Sn$_{3}$GeS$_{3}$Se$_{5}$ (space group Pm, monoclinic); r2SCAN+D3(BJ); lattice constant a: 6.418 Å; lattice constant b: 3.713 Å; lattice constant c: 12.24 Å
YTa$_{15}$Se$_{8}$ (space group I4mm, tetragonal); r2SCAN+D3(BJ); lattice constant a: 6.758 Å; lattice constant c: 19.97 Å
Y$_{2}$GeAs (space group Cmcm, orthorhombic); DFT-r2SCAN; lattice constant a: 4.206 Å; lattice constant b: 22.54 Å; lattice constant c: 4.030 Å; density: 5.657 g/cm³; mean distance to the nearest neighbour: 2.801 Å; shortest distance between two atoms: 2.779 Å
IrAl3 (space group P63/mmc), Bi substituting for Ir, 25% Bi; DFT-PBEsol; lattice constant a: 4.254 Å; lattice constant c: 8.652 Å; mean distance from the doped site to its 11 nearest neighbours: 3.328 Å; change in volume per atom: 12.50 %
ZrNb$_{2}$MoS$_{8}$ (space group P3m1, trigonal); r2SCAN+rVV10; lattice constant a: 3.355 Å; lattice constant c: 24.69 Å
Pd3Ag2Al (space group C2/m), Cd substituting for Al, 1 in 6; DFT-r2SCAN; lattice constant a: 4.226 Å; lattice constant b: 12.67 Å; lattice constant c: 6.983 Å; mean distance from the doped site to its 12 nearest neighbours: 2.819 Å; change in volume per atom: 1.116 %
YbCo$_{3}$ (space group R-3m, rhombohedral); DFT-PBEsol (remark: doubtful); lattice constant a: 4.878 Å
IrCo6Pt (space group P-6m2); DFT-r2SCAN; lattice constant a: 5.168 Å; lattice constant c: 4.108 Å
GeSeTe (space group I2$_{1}$2$_{1}$2$_{1}$, orthorhombic); DFT-PBEsol; lattice constant a: 5.805 Å; lattice constant b: 6.078 Å; lattice constant c: 10.16 Å; density: 5.175 g/cm³; mean distance to the nearest neighbour: 2.459 Å; mean distance from Ge to its 4 nearest neighbours: 2.491 Å [experimental value: GeSeTe (β): density = 5.2 g/cm³ (after shock compression)]
Ga5PAs3Sb (space group Cm), Sn substituting for Sb, 1 in 5; DFT-r2SCAN; lattice constant a: 13.43 Å; lattice constant b: 4.000 Å; lattice constant c: 9.941 Å; mean distance from the doped site to its 4 nearest neighbours: 2.586 Å; change in volume per atom: -0.044 %
HfNb4MoN6 (space group R3), O substituting for N (site 1 of 2), 1 in 24; DFT-r2SCAN; lattice constant a: 5.145 Å; lattice constant c: 16.81 Å; mean distance from the doped site to its 6 nearest neighbours: 2.249 Å; change in volume per atom: 0.192 %
stannite-type Cu$_{2}$CdGeTe$_{4}$, Pt substituting for Cu (Pt$_{Cu}$), 1 out of 8; DFT-r2SCAN; lattice constant a: 6.165 Å; lattice constant c: 12.12 Å; mean distance from the doped site to its 4 nearest neighbours: 2.604 Å; change in volume per atom: 0.472 %
AlB2-type titanium diboride, Cr substituting for Ti (Cr$_{Ti}$), 25% Cr substitution; DFT-r2SCAN; lattice constant a: 3.012 Å; lattice constant c: 3.187 Å; mean distance from the doped site to its 12 nearest neighbours: 2.357 Å; change in volume per atom: -1.976 %
CuAu$_{5}$Sn$_{4}$, (110) thin film, around 12 Å in thickness; DFT-PBEsol; lattice constant a: 5.771 Å; lattice constant b: 11.84 Å; mean distance to the nearest neighbour: 2.681 Å; height between the outermost atoms: 10.14 Å
C15 CePt$_{2}$, Co substituting for Pt (Co$_{Pt}$), 1 out of 16; DFT-PBEsol; lattice constant a: 7.608 Å; mean distance from the doped site to its 6 nearest neighbours: 2.615 Å; change in volume per atom: -1.438 %
distrontium cuprate (space group Immm, orthorhombic), Bi substituting for Sr (Bi$_{Sr}$), 1 out of 10; DFT-r2SCAN; lattice constant a: 3.494 Å; lattice constant b: 3.892 Å; lattice constant c: 12.79 Å; mean distance from the doped site to its 7 nearest neighbours: 2.510 Å; change in volume per atom: 0.161 %